{"compound": "amorphous InGaZnO₄ generated with a cooling rate of 270 K/ps", "system": "O atom (bonded to 1 In and 2 Ga; 3.91 Å from the defect) at interstitial H (charge -1; as H on metal; nearest metals Ga at 1.7 Å, In at 2.0 Å, In at 2.7 Å, Ga at 3.1 Å and Ga at 3.1 Å)", "method": "r²SCAN", "remark": "such values missed their lab check; a learned potential made the glass; usually not the lowest form at this charge", "¹⁷O quadrupolar coupling constant C_Q [MHz]": 5.74, "η_Q": 0.22}